First-principles data

PBEsol predicts that Au₄BN₂Cl [P4/mmm] (using the Ag₄BN₂Cl cell parameters) has a DOS within ~0.2 eV of EF of 0.191 states/eV per atom.
HSE06 gives half-Heusler HfNiSi (uniaxially strained by +2.25% along [001], zero transverse strain) a calculated Eg (direct) of 1.522 eV.